DD-RSH-CAM gives chromium in an interstitial position in InAl$_3$As$_4$ (space group P-43m) (an ordered alloy) (remark: a lower state may be missing; a less sure level; may be too deep; less sure for a partly filled d or f shell; this method missed its lab check) an E(+/0) - E$_{VBM}$ of 2.21 eV and an E$_{CBM}$ - E(+/0) of 0.04 eV.
B3LYP-D4/C-PCM with no outer waters gives aqueous [Hg(C2O4)2(H2O)2]²⁻ (distorted square pyramidal, singlet, ligand bound by 3 carboxyl O; ligand, in any protonation state: oxalate) a highest ν$_{harm}$ of 3842 cm⁻¹.
r2SCAN with a full core hole gives an O atom (of a hydroxyl; neighbours Zn at 2.03 Å (which has 4 O), Zn at 2.07 Å (5 O), In at 2.35 Å (6 O); H at 0.970 Å; 0.97 Å from the defect) at interstitial H (charge +1; as a hydroxyl; nearest metals In at 2.5 Å, Zn at 2.5 Å, Zn at 2.5 Å, Ga at 2.8 Å and Zn at 3.1 Å) in amorphous InGaZnO4 (1 eV broadening, energy scale calibrated to ZnO's measured peak) (remark: such values missed their lab check; a learned potential made the glass) an O K-edge absorption threshold (taken at a cross-section of 0.25 Mb) of 533.66 eV, an intensity-weighted mean energy of the O K-edge absorption (528–548 eV) of 539.00 eV, a photon energy of the 1st of 2 absorption maxima at the oxygen K edge of 536.1 eV and an O K-edge NEXAFS peak energy (2nd peak out of 2) of 540.2 eV.
HISS predicts that magnesium on the silicon site next to boron on the silicon site in 4H-SiC (space group P6$_3$mc) (on the quasi-cubic site of Si and the quasi-cubic site of Si, net spin 3 μB at charge 0 and 2 μB at charge -1, in a metastable form at charge -1) (remark: the spin is unsure; such values missed their lab check) has a Franck–Condon relaxation energy in charge state 0 after a vertical transition from charge state -1 of 0.38 eV, a Huang–Rhys factor S for relaxation in charge state 0 from the geometry of charge state -1 of 5.9, a ħΩ (charge 0, 0/-1 configuration coordinate) of 56 meV, a Franck–Condon relaxation energy in charge state -1 after a vertical transition from charge state 0 of 0.39 eV, a Huang–Rhys factor S for relaxation in charge state -1 from the geometry of charge state 0 of 5.4 and a ħΩ (charge -1, 0/-1 configuration coordinate) of 65 meV.
harmonic transition-state theory on rev-vdW-DF2 gives the elementary step RuO(CHD)* → RuO* + CHD* over Ru(0001) (chd: 1,3-cyclohexadiene) (remark: this method missed its lab check on barriers; the barrier may be too low, as DFT didn't follow the whole path) a log10 of the reverse rate coefficient in s⁻¹ per surface site at 300 °C, for unit coverages of the reacting species of 5.7.
HSE06 ΔSCF predicts that an added N atom (bonded to 1 Al at 1.80 Å, 1 Ga at 1.91 Å and 1 In at 2.10 Å; 0.1 Å into the amorphous In3GaZn2O8 from the interface) at an O vacancy with added N (charge -1; 0.1 Å into the amorphous In3GaZn2O8 from the interface) in a stack of all-amorphous Al$_2$O$_3$-on-In$_3$GaZn$_2$O$_8$ stack (remark: atoms' shifts narrowly missed their lab check; one small model of the interface) has a N 1s BE vs. amorphous In$_3$GaZn$_2$O$_8$ VBM (calibrated to one measured line) of 393.44 eV.
LDA on r2SCAN+rVV10 geometries predicts that a free-standing (111) slab of monoclinic (P21/c) Hf$_{0.5}$Zr$_{0.5}$O$_2$ with 6 cation layers (Hf and Zr in alternate planes, bare, doped with 2 Y for Hf and 1 O vacancy per 49 Å² cell, dopants in the outermost cation layer) (remark: the same calculation in r2SCAN+rVV10 missed its lab check) has an Y segregation energy relative to the slab centre (negative if favourable) of -0.924 eV per Y.
DFT-HSE06 predicts that hydrogen in an interstitial position next to yttrium on the hafnium site in ferroelectric orthorhombic HfO$_2$ (charge -1, spin 1/2, about C1 symmetry, nucleus: Hf with 7 O at 2.01 to 2.27 Å and 1 H at 2.18 Å, 2.18 Å from the atom with the most spin) (remark: this charge is never the stable one; the electron may be partly the host's own) has a site spin magnetisation (Voronoi-cell integration) of 0.062 electrons, a spin-up minus spin-down s occupation in the atom's PAW sphere of 0.001 electrons, a p-projected spin magnetization within the atom's PAW sphere of 0.004 electrons and an integrated d spin density inside the atomic PAW sphere of 0.065 electrons.
RPBE on rescaled r2SCAN geometries gives an isolated [100] nanowire with a diameter of 0.75 nm, made of Ru$_2$Al$_3$ (space group I4/mmm) (10 atoms per repeat, as Al6Ru4) (remark: not checked against measurements) an energy per atom relative to the bulk crystal at 0 K of 0.915 eV atom⁻¹ and a (E − E$_{bulk}$)/A at 0 K (A the nominal surface area) of 1.98 J/m^2.
HSE06-D3(BJ)//r2SCAN+rVV10 predicts that the reaction Ga* + 3 F* + 2 SiBr4(g) → Ga vacancy + GaFBr2(g) + 2 SiFBr3(g) at a top Ga atom (originally bonded to 6 F) on GaF$_3$ (01-12) facet at its site of sixfold coordination (2.01 nm² cell) (remark: r2SCAN+rVV10 missed its lab check on which materials etch) has a ΔE$_{overall}$ per atom removed of 2.07 eV.
rev-vdW-DF2 predicts that the band of the symmetric C-H stretch of CH2 bonded to C and Ru (2 modes per cell) at the reacting site after the step Ru(dmbd)(CO)3 → Ru(dmbd)(CO)2* + CO (dmbd = 2,3-dimethylbutadiene) on hydroxyl-terminated α-Al$_2$O$_3$(0001) (15.3 μ-OH/nm²) (1.4 nm² cell) (remark: not checked against measurements; the product may have lower forms) has an out-of-plane IR intensity per cell of 1.8 km/mol.
detailed balance with unit sticking on optB88-vdW//rev-vdW-DF2 gives CH3F adsorbed on Al/Cu-terminated θ-CuAl2(101) (remark: the same calculation in rev-vdW-DF2 missed its lab check on binding energies) a base-10 logarithm of the desorption rate constant in s⁻¹ at 200 °C of 11.7, a base-10 logarithm of the desorption rate constant in s⁻¹ at 300 °C of 12.0 and a base-10 logarithm of the desorption rate constant in s⁻¹ at 400 °C of 12.2.
r2SCAN on r2SCAN+rVV10 geometries predicts that a Cl atom (bonded to Zr of the surface; accepting an H bond from O) of intact adsorbed Si(nPr)Cl3 on hydroxylated (-111) surface of monoclinic ZrO$_2$ with 4.5 bridging OH groups per nm² (coverage 0.75 per nm²) (remark: partly dissociated, with a bond stretched by over 18%; at best metastable, as a reacted form is lower; a bond of the surface opens) has a Bader charge on Cl in the ground state of -0.74 e, a Bader charge on Cl in the core-hole state, including the charge of the hole of -0.02 e and an increase in the adsorbate's Bader electron population with the core hole (an overestimate of the charge transfer) of 0.20.
RPBE on r2SCAN geometries gives Au on Ti's site in amorphous Ru50Ti50 (mean over sites) (remark: the same calculation in r2SCAN missed its lab check; a learned potential made the glass; only 1 site gave a value; sites were chosen for an easy hop of the host's atom) a vacancy-mechanism activation energy referenced to Ti self-diffusion, ΔE$_m$ − E$_b$ with E$_b$ positive for attraction of -0.28 eV.
DFT-r2SCAN gives Ce on Mg's site in MgAl2O4 spinel (space group Fd-3m) (remark: the spin is unsure) a N$_{unpaired}$ (q = +2) of 0.0, a N$_{unpaired}$ (q = +1) of 1, a N$_{unpaired}$ (q = 0) of 2, a m$_{loc}$(Ce), q = +1, PAW-sphere projection of 0.96 μ_B and a m$_{loc}$(Ce), q = 0, PAW-sphere projection of 1.36 μ_B.
BEEF-vdW on rev-vdW-DF2 geometries predicts that an ordered monolayer of the amine C10H6F17N (R-NH2 → RNH2*, R = 1H,1H,2H,2H-perfluorodecyl) on bare Ta(110) (remark: this kind of calculation missed its lab check) has a surface density that minimises the energy per adsorbed molecule (2.61, 3.26 and 3.72 compared) of 2.61 molecules/nm².
DFT-PBEsol gives Co diffusion along the coincidence interface of Cu(111) with Si-terminated 3C-SiC(111) (matched at 13:9 surface cells, rotated by 13.9°, SiC strained by -1.4% and -1.4%) (remark: the same calculation in r2SCAN missed its lab check; an idealized interface) a diffusion activation energy along [-101], including any defect formation of 2.18 eV, a diffusion activation energy along [1-21], including any defect formation of 2.18 eV, an activation energy in the easiest direction minus the bulk value of -0.18 eV and a lowest grain-boundary diffusion activation energy relative to bulk, including the segregation energy of -0.64 eV.
optB88-vdW//rev-vdW-DF2 predicts that H$_2$O* + Cl* → HCl* + OH* on Mo(321) (7.2 Cl/nm² precoverage) (1.11 nm² cell) (remark: the same calculation in rev-vdW-DF2 missed its lab check on clean surfaces' barriers) has an activation barrier from reactants adsorbed at infinite separation of 0.81 eV and an E$_{TS}$ − E(separately adsorbed products) of 0.15 eV.
DFT-r2SCAN gives an O atom (bonded to 1 In and 2 Ga at 1.84 to 2.18 Å) in amorphous In-Ga oxide (In:Ga = 2:1) (defect-free, quenched sample 8) (remark: such values missed their lab check; a learned potential made the glass) a C_Q (e²qQ/h) of ¹⁷O of -3.84 MHz and an EFG asymmetry parameter η of 0.87.
optB88-vdW on rev-vdW-DF2 geometries predicts that an ordered monolayer of the phosphonic acid C12H27O3P (R-PO(OH)2 → RPO3H* + ½ H2, R = dodecyl) on bare Cu(110) (3.19 molecules per nm², 2 per cell) (remark: this kind of calculation missed its lab check; such changes were mostly too negative; noisy by about 0.05 eV; a thicker slab binds a little more weakly) has an overlayer-induced change in work function ΔW of -1.12 eV.
LAK on r2SCAN geometries gives an O atom (bonded to 1 In, 1 Ga and 1 Zn; 2.84 Å from the defect) at an O vacancy (charge 0; the missing O was bonded to 2 In, 1 Ga and 1 Zn; nearest metals In at 1.8 Å, Zn at 1.9 Å, In at 2.3 Å, Zn at 3.2 Å and Ga at 3.2 Å) in amorphous In-Ga-Zn oxide (In:Ga:Zn = 1:3:2) (remark: such values missed their lab check; a learned potential made the glass; includes a lasting rearrangement of the glass) a C_Q (e²qQ/h) of ¹⁷O of 3.53 MHz.
LAK on r2SCAN geometries gives the O atom (of those within 4 Å) whose 1s level changes most at an O vacancy holding one H (charge -1; with two electrons trapped on metals) in amorphous indium gallium oxide with an atomic In:Ga ratio of 1:5 (remark: such values missed their lab check; a learned potential made the glass; some sites may ionize in a larger cell; some sites aren't minima in HSE06; some sites include a lasting rearrangement of the glass; most sites are probably less stable than at charge +1) a mean abs(C_Q) of ¹⁷O over 29 sites of 4.57 MHz, a minimum magnitude of the ¹⁷O quadrupolar coupling constant C_Q over 29 sites of 2.63 MHz, a maximum magnitude of the ¹⁷O quadrupolar coupling constant C_Q over 29 sites of 6.23 MHz, a ¹⁷O NQCC (C_Q) magnitude scatter (1σ, N = 29 sites) of 1.00 MHz, a site-averaged ¹⁷O quadrupolar coupling magnitude abs(C_Q) over 12 sites bonded to 3 Ga of 4.99 MHz and a mean absolute ¹⁷O NQCC (C_Q) for the 10 sites with a first coordination shell of 1 In and 2 Ga of 4.68 MHz.
DFT-r2SCAN gives interstitial O near the interface of amorphous HfO2 on amorphous InGa3Zn2O8 (0.1 Å into the amorphous HfO2 from interface 2, bonded to 1 Hf + 2 O at charge +2, bonded to 2 Hf + 1 In at charge -2) (remark: one site in one model; not converged with the cell's size; the same calculation in HSE06 missed its lab check) an effective correlation energy U_eff at charge state -1 of -0.36 eV.
ωB97M-V/SMD//B3LYP-D4 predicts that the cleavage of the Ga–O bond by HCl in water for the GaF$_2$(H$_2$O)-OGa(OH)$_2$(H$_2$O) cluster model of Ga$_2$O$_3$ (3 further explicit waters, etchant at 1 mol/L, its parts already together, a path on which the metal first binds the new group) (remark: this method missed its lab check; the change with temperature is unreliable; the metal has fewer neighbors than in many solids, so may react far more easily than its film; the metal may hold too few waters; ωB97M-V's barriers on metals are below measured ones; forms with a further bridge, which can be much lower, were left out) has a ΔG‡ at 80 °C (maximum rise in G from the reactants or any prior minimum) of 36.9 kJ/mol and a log10 k (Eyring, per bond, k in s⁻¹, 80 °C, 1 M preassociated etchant) of 7.4.
DFT-r2SCAN predicts that an In atom (neighbours O at 2.14, 2.15, 2.19 and 2.25 Å; H at 1.76 Å; nearest metal Ga at 3.22 Å; 1.76 Å from the defect) at an O vacancy holding one H (charge -1; as H on metal; the missing O was bonded to 1 In, 1 Ga and 1 Zn; nearest metals Zn at 1.7 Å, Ga at 1.9 Å, In at 2.6 Å, Ga at 3.0 Å and Ga at 3.4 Å) in amorphous In-Ga-Zn oxide (In:Ga:Zn = 1:2:1) (remark: not checked against measurements; a learned potential made the glass; it may ionize in a larger cell; metals trap two of the electrons, and in HSE06 such forms are almost never as stable as charge +1; without the cell's charged background, about 0.2 eV higher per unit of positive charge; with the core hole its sign may differ) has an initial-state ΔBE(In 1s) vs. the In mean in the defect-free film of 0.15 eV and a change in the atom's initial-state In 1s binding energy on introducing the defect of -0.50 eV.
DFT-r2SCAN predicts that O on P's site next to P on In's site in zinc-blende InP (space group F-43m) (charge +3, atom: O with 1 P at 1.52 Å, part of the defect) has a ground-state Bader charge of O of -1.45 e.
HISS predicts that nitrogen on the oxygen site in bixbyite In$_2$O$_3$ (space group Ia-3) (net spin 1 μB at charge 0 and 0 μB at charge -1) (remark: the host also self-traps holes; such values missed their lab check) has a photon energy of vertical emission on hole capture at charge -1, if radiative of 1.41 eV.
r2SCAN+rVV10 on rescaled rev-vdW-DF2 geometries gives a single Ta_Si substitution 5.4 Å below the Si-terminated (021) surface of C49-TiSi$_2$ (axes a < c < b) (remark: the same calculation in rev-vdW-DF2 missed its lab check on pure metals; the real surface would probably be partly covered by its own adatoms) a substitutional formation energy E$_{form}$ (Ta supplied by solid tantalum, Si removed to solid silicon) of 1.40 eV.
DFT-PBEsol predicts that F on O's site next to a vacancy of O in cubic Y2O3 (space group Ia-3) (in the lowest form on its migration path) (remark: the pair may not be bound; a rival form or path lies close; not checked against measurements) has a defect relaxation volume in charge state +3 at E$_F$ = E$_{VBM}$ of 5.4 Å3 and a charge-state +3 relaxation volume, Fermi level pinned to the conduction band edge of 17.7 Å3.
DFT-r2SCAN gives Mg/Nb co-substituted Pca2₁ ZrO$_2$ (Mg on 3.12% of cation sites, Nb on 6.25% of cation sites) (stress-free, one quasi-random Zr29Nb2MgO64 cell, uniform polarization reversal with oxygen crossing the cation planes, through Pbcm) (remark: the same calculation in r2SCAN+rVV10 missed its lab check; real films switch at far lower fields) an ideal coercive field from the steepest point of the switching energy profile, forward of 14.0 MV/cm and an intrinsic coercive field for backward switching, from the steepest slope of the energy path of 14.2 MV/cm.
harmonic transition-state theory on r2SCAN+rVV10//rev-vdW-DF2 gives SiH$_4$(ads) → SiH$_3$(ads) + H(ads) on MoSi$_2$(112) (tetragonal, Si termination, I precoverage 6.5 nm⁻²) (1.24 nm² cell) (remark: the same calculation in rev-vdW-DF2 missed its lab check on clean surfaces' barriers; the surface itself rearranges; the layer has a lower arrangement that the search missed) a log10 of the rate constant of the forward reaction in s⁻¹ at 200 °C of -1.3, a log10 of the rate constant of the forward reaction in s⁻¹ at 300 °C of 0.9 and a log10 of the rate constant of the forward reaction in s⁻¹ at 400 °C of 2.4.
r2SCAN-D4/SMD//B3LYP-D4 gives the wet-etch step in which aqueous HF$_2$⁻ breaks the V-O bond of the V$_2$O$_5$ cluster model VO(OH)$_2$-OVO(OH)$_2$ (3 further explicit waters, etchant at 1 mol/L, a path on which the metal first binds the new group) (remark: this method missed its lab check; includes the metal's uptake of water; the metal may hold too few waters; forms with a further bridge, which can be much lower, were left out) a Gibbs free energy difference ΔG at 25 °C of transition state 1 (V-F formation accompanied by H transfer) with respect to the sum of the isolated reactants of 20.3 kJ/mol, a Gibbs free energy of the first intermediate (bond intact, new non-water ligand on the metal) relative to the separated reactants at 25 °C of -29.7 kJ/mol, a relative free energy of the bond-intact second intermediate bearing a new non-aqua ligand on the metal (25 °C, sum of isolated reactants set to zero) of -21.1 kJ/mol and a free-energy change from the separated reactants to the third intermediate at 25 °C (scissile bond intact, incoming non-water group coordinated to the metal) of -4.7 kJ/mol.